DFT results

r2SCAN predicts that Ca2Cu4LaSi4 (C2/m, #12) has an a of 5.898 Å, a b-axis length of 23.44 Å and a c lattice constant of 4.132 Å.
r2SCAN gives chalcopyrite Sb2SiZn an a of 6.064 Å and a c lattice constant of 11.94 Å.
r2SCAN gives the point defect W_Zr (site 1 of 2) in ordered Hf0.2Zr0.8C (C2/m, #12) (site fraction 1/12) an a of 5.717 Å, a b-axis length of 3.300 Å, a c lattice constant of 13.61 Å, an average of the 6 shortest interatomic distances from the doping site of 2.246 Å and a relative change in volume per atom of -1.852 %.
r2SCAN predicts that the point defect Sb_P in MgPSr3 (Pm-3m, #221) (site fraction 1/8) has an a of 5.969 Å, an average of the 6 shortest interatomic distances from the doping site of 3.102 Å and a relative change in volume per atom of 2.535 %.
r2SCAN predicts that the point defect C_S (4-fold site) in AgAlS2 (P3m1, #156) (site fraction 1/18) has an a of 3.500 Å, a c lattice constant of 6.858 Å, an average of the 4 shortest interatomic distances from the doping site of 2.107 Å and a relative change in volume per atom of -0.876 %.
r2SCAN predicts that BiGe2Y2 (P4/mbm, #127) has an a of 7.679 Å and a c lattice constant of 4.113 Å.
PBEsol predicts that AgBa2In3Sn4 (C222, #21) has an a of 7.187 Å, a b-axis length of 7.230 Å and a c lattice constant of 11.29 Å.
r2SCAN+D3(BJ) predicts that Cu2S5Sb2 (C2/m, #12) has an a of 16.74 Å, a b-axis length of 3.808 Å, a c lattice constant of 6.140 Å, a D_calc of 4.557 g/cm3, a mean nearest-neighbour (NN) spacing of 2.294 Å and a lattice angle β of the conventional cell of 98.63 degrees.
r2SCAN gives the point defect Zn_Cu in CaCuY2 (P4/mmm, #123) (site fraction 1/8) an a of 3.552 Å, a c lattice constant of 9.298 Å, an average of the 8 shortest interatomic distances from the doping site of 3.034 Å and a relative change in volume per atom of 0.461 %.
HSE06 predicts that the point defect W_V in Mg3O8V2 (Cmce, #64) (site fraction 1/4) has an a of 6.063 Å, a b-axis length of 11.51 Å, a c lattice constant of 8.408 Å, an average of the 4 shortest interatomic distances from the doping site of 1.778 Å and a relative change in volume per atom of 2.611 %.
r2SCAN gives Ga2Rh2Sr (I4/mmm, #139) an a of 4.365 Å, a c lattice constant of 10.10 Å, a D_calc of 7.472 g/cm3, a mean nearest-neighbour (NN) spacing of 2.632 Å and a minimum nearest-neighbour distance of 2.456 Å.
r2SCAN gives Sc6NiGa2 (P-62m) an a of 7.812 Å and a c lattice constant of 3.476 Å.
r2SCAN gives Hf2S (P-3m1, #164) an a of 3.429 Å, a c lattice constant of 5.689 Å, a D_calc of 11.15 g/cm3, a mean nearest-neighbour (NN) spacing of 2.593 Å and a mean interatomic distance between hafnium and its 3 nearest neighbouring atoms of 2.593 Å. When Hf2S (P63/mmc) is measured, the density is 11 g/cm³ (x-ray).
HSE06 predicts that the point defect Se_N (site 2 of 2) in beta-NaFeO2-type MgN2Si (doped with 12.5% selenium) has an a of 5.492 Å, a b-axis length of 6.705 Å, a c lattice constant of 5.149 Å and a relative change in volume per atom of 12.06 %.
PBEsol gives the point defect H_O in NbO (Pm-3m, #221) (site fraction 1/12) an a of 4.183 Å, an average of the 4 shortest interatomic distances from the doping site of 2.048 Å and a relative change in volume per atom of -0.566 %.
r2SCAN gives MgYPd2 (P4/mmm) an a of 3.383 Å and a c lattice constant of 6.544 Å.